Calculated properties

cubic Ba2O6SnZr (#225) by DFT (PBE) -> magnetic moment 0.00 μB/atom
BaCr2As2 (I4/mmm) by DFT (PBE) -> magnetic moment 0.00 μB/atom